compound	symmetry	functional	Fermi-level DOS projected onto Ba 5d orbitals (per eV per Ba atom)	Fermi-level DOS projected onto Pd 4d orbitals (per eV per Pd atom)	Fermi-level DOS projected onto Zn 3d orbitals (per eV per Zn atom)	Fermi-level DOS projected onto B 2p orbitals (per eV per B atom)
Ba2Pd6ZnB	R-3m	r2SCAN meta-GGA	0.28	0.14	0.010	0.60